Calculations on monoclinic ordered Ga$_{0.5}$Al$_{1.5}$NAs [Cm] with r²SCAN+D3(BJ) yield a formation energy of -0.64 eV per atom.